First-principles data

DFT (PBE) predicts that a 2D sheet of NbSe2 (niobium(IV) selenide) (biaxial strain ε∥ = +1%) has a DOS within ~0.2 eV of EF of 0.930 states/eV per atom, a strain energy per atom of 2.495 meV/atom and a mean in-plane 2D stress (positive = tensile) of 1.156 N/m.

revPBE predicts that orthorhombic SnPd2Ge (Pmn2_1) has a DOS within ~0.2 eV of EF of 0.251 states/eV per atom.

revPBE predicts that rhombohedral YNiO3 (yttrium nickelate) (R-3c) has a DOS within ~0.2 eV of EF of 0.442 states/eV per atom.

DFT-LDA predicts that Ti2TaNbN4 (R3m) (+0.8% biaxial strain in the (0001) plane) has a DOS within ~0.2 eV of EF of 0.434 states/eV per atom.

r2SCAN meta-GGA gives hexagonal NbScB4 (P6/mmm) a DOS within ~0.2 eV of EF of 0.155 states/eV per atom, a modulus of rigidity (Hill average) of 245.7 GPa, a Young's modulus E in the Hill approximation of 551.6 GPa, a C11 of 618.6 GPa, a C12 of 52.94 GPa and a C13 of 107.1 GPa.

RPBE gives orthorhombic WGeSi (Cmcm) (+2% equibiaxial strain in (010)) (remark: doubtful) a DOS within ~0.2 eV of EF of 0.156 states/eV per atom.

DFT (PBE) predicts that IrPdNi2Si4 (Pm) has a DOS within ~0.2 eV of EF of 0.244 states/eV per atom.

DFT (PBEsol) gives cubic Laves phase lanthanum dialuminide (pressure: 4.5 GPa) a DOS within ~0.2 eV of EF of 0.598 states/eV per atom.

DFT (PBE) gives orthorhombic NbYSi2 (Pmc2_1) a DOS within ~0.2 eV of EF of 0.287 states/eV per atom.

DFT (PBE) predicts that a 2D sheet of ReMoS4 (uniaxially strained by +1% along a shortest lattice vector) has a DOS within ~0.2 eV of EF of 0.530 states/eV per atom, a strain energy per atom of 0.824 meV/atom and a σ2D (uniaxial, tensile positive) of 0.679 N/m.

DFT (PBE) predicts that layered perovskite Sr2RuO4 (I4/mmm) (+3% biaxial strain in the (100) plane, other dimensions held) has a DOS within ~0.2 eV of EF of 0.502 states/eV per atom, a DOS spin polarization near EF of 13.59 % and a mean biaxial stress (tension positive) of 7.270 GPa.

DFT-LDA predicts that orthorhombic Al4NiPt2Ir (Pmm2) (same cell size and shape as IrCo2NiAl4) has a DOS within ~0.2 eV of EF of 0.336 states/eV per atom.

DFT (PBE) predicts that a sheet of TiSnSe4 (+1% biaxial strain in its plane) (remark: doubtful) has a DOS within ~0.2 eV of EF of 0.258 states/eV per atom.

r2SCAN meta-GGA predicts that a 2D sheet of TaS2 (tantalum disulphide) (biaxial strain ε∥ = +4%) has a DOS within ~0.2 eV of EF of 0.836 states/eV per atom, a strain energy per atom of 51.28 meV/atom and a mean in-plane 2D stress (positive = tensile) of 5.849 N/m.

DFT (PBEsol) gives cubic BiPtRhLi (F-43m) (pressure: 9 GPa) (remark: doubtful: the average over energy may be far from the value at the Fermi level itself, and can even change the other way) a DOS within ~0.2 eV of EF of 0.871 states/eV per atom.

WC predicts that tetragonal CuAl2 (copper dialuminide) (I4/mmm) (same cell size and shape as RuAl2) has a DOS within ~0.2 eV of EF of 0.394 states/eV per atom and a mean Fermi speed of 10.40 10⁵ m/s.

DFT (PBE) gives tetragonal Ti2ZrN3 (I4/mmm) ((001) plane strained biaxially by +2%, remaining dimensions unchanged) a DOS within ~0.2 eV of EF of 0.415 states/eV per atom, a strain energy per atom of 16.50 meV/atom and a mean biaxial stress (tension positive) of 11.73 GPa.

r2SCAN+rVV10 gives MoReSe4 (Cm) a DOS within ~0.2 eV of EF of 0.416 states/eV per atom.

optB88-vdW predicts that trigonal MoCrN2 (P-3m1) (-0.75% equibiaxial strain in (11-20)) (remark: doubtful) has a DOS within ~0.2 eV of EF of 0.666 states/eV per atom and a mean Fermi speed of 4.413 10⁵ m/s.

revPBE+SOC gives Ni3Cu3Sn2 (Pm) (-1% uniaxial strain along [100]) a DOS within ~0.2 eV of EF of 0.496 states/eV per atom.

DFT (PBEsol) predicts that hexagonal PtIr3Cu6 (P-6m2) (-2.4% equibiaxial strain in (0001)) has a DOS within ~0.2 eV of EF of 0.884 states/eV per atom and a mean biaxial stress (tension positive) of -13.01 GPa.

r2SCAN meta-GGA gives W3Ge2Si4 (Cm) (+2.25% biaxial strain in the (100) plane, other dimensions held) (remark: doubtful) a DOS within ~0.2 eV of EF of 0.107 states/eV per atom and a strain energy per atom of 23.36 meV/atom.

r2SCAN meta-GGA gives orthorhombic NbTa2HfSi4 (Pmm2) a DOS within ~0.2 eV of EF of 0.426 states/eV per atom.

DFT (PBE) gives tetragonal HgNi2Si (P4/mmm) (pressure: 4 GPa) a DOS within ~0.2 eV of EF of 0.347 states/eV per atom and a mean Fermi speed of 6.189 10⁵ m/s.

PBE+D3(BJ) predicts that GaAlNBi (Pmm2) has a DOS within ~0.2 eV of EF of 0.353 states/eV per atom.

SCAN gives tetragonal Al3Co (P4/mmm) a DOS within ~0.2 eV of EF of 0.410 states/eV per atom and a mean Fermi speed of 6.449 10⁵ m/s.

PBE+D3(BJ) gives trigonal SnNbS4 (P-3m1) (same cell size and shape as TiSnS4) a DOS within ~0.2 eV of EF of 0.385 states/eV per atom.

DFT (PBE) predicts that orthorhombic Ti2ZrHf2N5 (Imm2) (-1.6% equibiaxial strain in (100)) has a DOS within ~0.2 eV of EF of 0.385 states/eV per atom, a strain energy per atom of 10.06 meV/atom and a mean biaxial stress (tension positive) of -9.255 GPa.

r2SCAN meta-GGA predicts that hexagonal SiGe (P6_3/mmc) has a DOS within ~0.2 eV of EF of 0.341 states/eV per atom and a ΔE relative to Pmma of 461.1 meV/atom.

DFT (PBE) predicts that monoclinic LiNiO2 (lithium nickel dioxide) (C2/m) (remark: doubtful) has a DOS within ~0.2 eV of EF of 0.236 states/eV per atom and a DOS spin polarization near EF of 99.53 %.

WC gives orthorhombic HfWO4 (Cmmm) (-1.2% equibiaxial strain in (001)) a DOS within ~0.2 eV of EF of 0.761 states/eV per atom.

optB88-vdW predicts that CaF2-type cobalt disilicide has a DOS within ~0.2 eV of EF of 0.356 states/eV per atom and a mean Fermi speed of 7.284 10⁵ m/s.